Simulation summary

DFT (r2SCAN) predicts that Pd15Cu4Au [P4/mmm, tetragonal] has an interband part of Im ε(ω) at a photon energy of 0.5 eV of 67, an interband part of Im ε(ω) at a photon energy of 0.75 eV of 43, an interband part of Im ε(ω) at a photon energy of 1 eV of 34, an interband part of Im ε(ω) at a photon energy of 1.25 eV of 27, an interband part of Im ε(ω) at a photon energy of 1.5 eV of 24 and an interband part of Im ε(ω) at a photon energy of 2 eV of 18.
DFT (r2SCAN) gives DyHfF7 [P21] a VB1–VB2 splitting of 0.00 eV.
DFT (r2SCAN) gives HfPd7P2 [I4/mmm, tetragonal] a 11 component of the elastic stiffness tensor in Voigt notation of 246 GPa, a 12 component of the elastic stiffness tensor in Voigt notation of 159 GPa, a 13 component of the elastic stiffness tensor in Voigt notation of 136 GPa, a 33 component of the elastic stiffness tensor in Voigt notation of 276 GPa, a 44 component of the elastic stiffness tensor in Voigt notation of 63.0 GPa and a 66 component of the elastic stiffness tensor in Voigt notation of 64.3 GPa.
DFT (r2SCAN) gives YNi5As2 [Immm, orthorhombic] a distance between the nearest nickel and arsenic atoms of 2.26 Å and a distance between the nearest yttrium and arsenic atoms of 2.93 Å.
DFT (r2SCAN) gives Mo2Ni3P [P63/mmc, hexagonal] (remark: metallic, and in good metals electrons carry most of the heat) a B/G of 1.94, a longitudinal sound velocity of 7.01 km/s, a S-wave velocity V_S of 3.87 km/s, a mean sound velocity v_m of 4.31 km/s, a Debye characteristic temperature of 563 K and a κ_L,min of 1.6 W m⁻¹ K⁻¹.
r2SCAN+rVV10 shifted to the HSE06 gap gives BaTcO4I [C2/m, monoclinic] a n at 589 nm along the indicatrix axis 18° from the crystallographic c axis of 2.09, a 589 nm refractive index along an indicatrix axis inclined at 28° to a of 2.42 and a n_b(589 nm) of 2.73.
r2SCAN+rVV10 gives Th4PSe4 [C2/m] a distance between the nearest thorium and phosphorus atoms of 2.81 Å and a distance between the nearest thorium and selenium atoms of 2.97 Å.
DFT (r2SCAN) gives Mg4AgSn [C2/c] an Ag 4d projected DOS at the Fermi level (states/eV per Ag atom) of 0.025, a Sn 5s projected DOS at the Fermi level (states/eV per Sn atom) of 0.045 and a Sn 5p projected DOS at the Fermi level (states/eV per Sn atom) of 0.48.
r2SCAN+rVV10 gives caesium auride oxide (Cs3AuO) [P63/mmc, hexagonal] an ab-plane hole mass of 15 mₑ and a m_h* (∥ c) of 14 mₑ.
r2SCAN+rVV10 predicts that C4H6O3 [P21/c, monoclinic] has a conduction-band effective mass at 5° from the c axis of 1.4 mₑ, an effective electron mass in the b direction of 5.0 mₑ and an effective mass of conduction electrons along a direction inclined 5° to the reciprocal lattice vector a* of 6.1 mₑ.
DFT (r2SCAN) gives K5BiO5 [C2, monoclinic] a distance to the convex hull of 41 meV atom⁻¹, an energy of cohesion of 3.27 eV/atom, a D_calc of 3.70 g/cm3 and a formation energy E_f calculated with spin–orbit coupling (SOC) of -1.342 eV/atom.
DFT (r2SCAN) gives Ca3Au4Ge2 [C2/m, monoclinic] an unscreened free-carrier plasma energy ħω_p of 3.88 eV, a smallest principal value of unscreened ħω_p of 2.78 eV, an energy of the lowest plasmon mode of 12.02 eV, a Q_LSP (−ε′/ε″) at 633 nm of 0.21, an absorptance averaged over the solar spectrum in the opaque limit of 42 % and a daylight transmittance of a 10 nm film of 32 %.
DFT (r2SCAN) gives La2Pt3ZnP4 [P-4m2, tetragonal] a plasma frequency ω_p of 2.55 eV, a Fermi-surface rms average of v_F of 4.63 ×10⁵ m/s, a figure of merit ρ_0λ of 40.0 ×10⁻¹⁶ Ω m², a ħω_p,min of 1.89 eV, a largest principal value of ω_p of 2.83 eV and a figure of merit ρλ along the optimal transport axis of 33.5 ×10⁻¹⁶ Ω m².
DFT (r2SCAN) predicts that NaLiMoO4 [Cmcm, orthorhombic] has a distance to the convex hull of 33 meV atom⁻¹, an energy of cohesion of 5.05 eV/atom and a D_calc of 3.37 g/cm3.
r2SCAN+rVV10 predicts that BaCd3Br8 [R-3m] has an ab-plane hole mass of 2.8 mₑ and a m_h* (∥ c) of 1.1 mₑ.
r2SCAN+rVV10 gives K5AgO2S [P4/mmm, tetragonal] a volume of 27 Å³ per atom.
DFT (r2SCAN) predicts that TeSe2O6 [P21/c, monoclinic] has a conduction-band effective mass of 0.43 mₑ.
DFT (r2SCAN) gives Ti2VSb [Ama2] an average net Bader charge per Ti atom of 0.78 e, an average net Bader charge per V atom of 0.12 e and an average net Bader charge per Sb atom of -1.67 e.
DFT (r2SCAN) gives Hf2Pt2SnGe [Pm, monoclinic] a VB1–VB2 splitting of 0.00 eV.
DFT (r2SCAN) predicts that Ni2Rh2GeSi [P4mm] has a number of electrons in occupied 4p states per Ge atom of 2.9, a centre of gravity of the occupied Ge 4p states with respect to the Fermi energy of -4.33 eV, a number of electrons in occupied 3p states per Si atom of 2.8 and a centre of gravity of the occupied Si 3p states with respect to the Fermi energy of -4.49 eV.
DFT (r2SCAN) predicts that Ti10Si3As3 [P-62m, hexagonal] has a number of electrons in occupied 3d states per Ti atom of 3.0, a centre of gravity of the occupied Ti 3d states with respect to the Fermi energy of -1.89 eV, a number of electrons in occupied 3p states per Si atom of 3.2, a centre of gravity of the occupied Si 3p states with respect to the Fermi energy of -3.24 eV, a number of electrons in occupied 4s states per As atom of 1.5 and a centre of gravity of the occupied As 4s states with respect to the Fermi energy of -12.42 eV.
DFT (r2SCAN) predicts that Mg2Rh5SiB2 [P4/mbm] has a volume-specific absorption cross-section σ_abs/V of a small sphere in H₂O (400–700 nm) of 16 μm²/μm³ and a volume-specific absorption cross-section σ_abs/V of a small sphere in H₂O (700–1350 nm) of 6.4 μm²/μm³.
DFT (r2SCAN) predicts that La2AuGa10 [I4/mmm, tetragonal] has a reflectance trough wavelength of 560 nm and a dip reflectivity R_dip of 61 %.
r2SCAN + SOC predicts that MgCrO3 [Pnma] has a magnetic anisotropy constant K of 0.12 MJ/m³, a MCA energy of 0.035 meV per magnetic atom and a μ₀M_spin of 0.50 T.
r2SCAN+U predicts that Cu2CoMn3(PO4)6 [P1] has an average atomic basin volume of copper from Bader analysis of 10.4 Å³, an average atomic basin volume of cobalt from Bader analysis of 7.5 Å³, an average atomic basin volume of manganese from Bader analysis of 6.9 Å³, an average atomic basin volume of phosphorus from Bader analysis of 2.8 Å³ and an average atomic basin volume of oxygen from Bader analysis of 14.6 Å³.
DFT (r2SCAN) predicts that Pd4Cu5Ag [P4/mmm] has a plasma frequency ω_p of 5.87 eV, a Fermi-surface rms average of v_F of 8.61 ×10⁵ m/s, a figure of merit ρ_0λ of 12.7 ×10⁻¹⁶ Ω m², a ħω_p,min of 5.74 eV, a largest principal value of ω_p of 5.94 eV and a figure of merit ρλ along the optimal transport axis of 12.2 ×10⁻¹⁶ Ω m².
DFT (r2SCAN) gives La3In2Al [P-3m1, trigonal] a ΔH_f of -0.5 eV/atom.
DFT (r2SCAN) gives AgIrO4 [P-1, triclinic] a distance between the nearest iridium and oxygen atoms of 1.82 Å and a distance between the nearest silver and oxygen atoms of 2.10 Å.
DFT (r2SCAN) predicts that VFe3Rh4 [Pmma, orthorhombic] has a calculated E_g of 0.0 eV.
r2SCAN+U predicts that Fr2RbCrF6 [Fm-3m, cubic] has a volume magnetization μ_0M of 0.18 T.
DFT (r2SCAN) gives SrRuGa6 [P4/mmm, tetragonal] an average atomic basin volume of strontium from Bader analysis of 19.0 Å³, an average atomic basin volume of ruthenium from Bader analysis of 20.6 Å³ and an average atomic basin volume of gallium from Bader analysis of 19.0 Å³.
DFT (r2SCAN) predicts that MnPd8Ga2 [C2/m, monoclinic] has a Mn 3d projected DOS at the Fermi level (states/eV per Mn atom) of 0.17, a Pd 4d projected DOS at the Fermi level (states/eV per Pd atom) of 0.30, a Ga 4s projected DOS at the Fermi level (states/eV per Ga atom) of 0.085 and a Ga 4p projected DOS at the Fermi level (states/eV per Ga atom) of 0.31.